DFT results

1. BeCu2SnTe4 in I-42m: PBEsol+D3(BJ) computed band gap 0.00 eV
2. 1T-vanadium diselenide, -1% uniaxial strain parallel to [0001]: HSE12s computed band gap 0.00 eV
3. Hf2TaNbN4 in P3m1, #156: PBEsol+DMFT computed band gap 0.00 eV
4. aluminum niobate in P2/c, #13: HSE06 computed band gap 4.75 eV
5. B2PAs in I-42d, #122: HISS computed band gap 2.22 eV
6. LuHBrI in P6_3mc, #186: HSE06+D3 computed band gap 4.14 eV
7. Al4PAsSb2 in R3m, #160: HSE06 computed band gap 1.21 eV
8. TiNi2 in Fd-3m, #227, +1.6% uniaxial strain parallel to [001]: WC computed band gap 0.00 eV
9. Mg7Se2Te5 in R3m, #160, sheared by +5.4% between the [11-20] and [0001] axes: HSE06 computed band gap 2.65 eV
10. GaAlInBP4 in Pm, #6: DD-r2SCANH computed band gap 1.30 eV
11. CaSnAs2O8 in C2/m, #12, in the unit cell of CaSnP2O8: HSE06 computed band gap 4.71 eV
12. RhPdCuAl in F-43m, #216, +3% (111) biaxial strain: vdW-DF-cx computed band gap 0.00 eV